Calculated properties

Crystal, Symmetry, System, Method, Result
ordered Si0.5Sn0.5, "P63/mmc, #194", -, revPBE, electronic density of states near the Fermi level (within about 0.2 eV) 0.518 states/eV per atom; mean Fermi velocity ⟨vF⟩ 10.56 10⁵ m/s
ordered Ge0.5Si0.5S2, "I-4, #82", -1% biaxial strain in the (001) plane, LDA, theoretical electronic band gap 2.11 eV
Al2AsBi, "P-4m2, #115", on the lattice of Al2AsSb, B3LYP, theoretical electronic band gap 1.29 eV
ordered W0.5Mo0.5O3, "Pmm2, #25", +3% uniaxial strain along [100], GGA-PBE, uniaxial stress (tension positive) 11.86 GPa